Calculations on trigonal ordered GaTe0.5Se0.25S0.25 (space group P3m1) with PET-OMat-S+D3(BJ) (machine-learned potential) (remark: doubtful: the cell and its end members may not have kept one structure) yield an energy of mixing from Ga2TeSe and Ga2TeS in the P-6m2 structure of 2.097 meV/atom.